First-principles data

InTi3N2 [P63/mmc], spin-orbit: if heavy by linear response in r2SCAN → λep 0.66
intermetallic PdBi₃ [Pnma] by linear response in PBEsol → λep 0.93
intermetallic Mo₇Tc [Im3̄m], spin-orbit: if heavy by linear response in r2SCAN → λep 0.83
L12 scandium trialuminide, spin-orbit: if heavy by linear response in r2SCAN → λep 0.20
titanium vanadium carbide TiV₄C₅ [R3̄m], spin-orbit: if heavy by linear response in r2SCAN → λep 0.75
TmZnGa [P63mc] by linear response in r2SCAN → λep 0.10
rock-salt zirconium monoarsenide by linear response in r2SCAN → λep 0.91
nickel gallium silicide NiGaSi [F4̄3m] by linear response in r2SCAN → λep 0.43
V4Be2C5 [P-3m1] by linear response in r2SCAN → λep 0.57
Nb2MoSe [P4mm] by linear response in r2SCAN → λep 0.99
magnesium niobium boride MgNbB₄ [Pmmm] by linear response in r2SCAN → λep 0.29
titanium trialuminide [I4/mmm] by linear response in r2SCAN → λep 0.14
copper gallium germanide Cu₄Ga₃Ge [R3] by linear response in r2SCAN → λep 0.72
Mo₂Si₂P₅ [R3m], spin-orbit: if heavy by linear response in r2SCAN → λep 0.18
Pd₆PH₃ [P4mm], spin-orbit: if heavy by linear response in r2SCAN → λep 0.67
NiCu4Al5 [C2/m] by linear response in r2SCAN → λep 0.22
palladium hydride [R3m], spin-orbit: if heavy by linear response in r2SCAN → λep 0.56
titanium niobium carbide Ti₃NbC₄ [I4/mmm] by linear response in r2SCAN → λep 0.41
titanium zinc boride Ti₄ZnB₆ [Cmmm] by linear response in PBEsol → λep 0.19
intermetallic Zr₅Zn₂ [I4/mmm], spin-orbit: if heavy by linear response in r2SCAN → λep 0.78
Tm2ReAl3 [P63/mmc] by linear response in r2SCAN → λep 0.32
intermetallic Cu₅AgBe₄ [P4mm], spin-orbit: if heavy by linear response in r2SCAN → λep 0.28
sodium lithium carbide NaLiC₁₂ [P6/mmm], spin-orbit: if heavy by linear response in r2SCAN → λep 0.37
Ti₃Pt₃GaGeSi [Cm] by linear response in r2SCAN → λep 0.29
intermetallic YTcRu [Cmcm] by linear response in r2SCAN → λep 0.66
silver(II) oxide [P4₂/mmc], spin-orbit: if heavy by linear response in r2SCAN → λep 1.01
vanadium beryllium nitride V₃BeN [Cmcm], spin-orbit: if heavy by linear response in r2SCAN → λep 0.40
beryllium aluminum boride Be₃Al₅B₄ [P4̄3m], spin-orbit: if heavy by linear response in r2SCAN → λep 0.36
molybdenum carbide Mo₃C₂ [Fddd] by linear response in r2SCAN → λep 1.15
intermetallic Zr₃Ru₂CuIn₃ [P6̄2m] by linear response in r2SCAN → λep 0.46
Sc₄Ir₈GaAl₂Sn [P4/mmm] by linear response in PBEsol → λep 0.24
titanium niobium sulfide TiNb₂S₆ [P3̄m1] by linear response in PBEsol → λep 1.01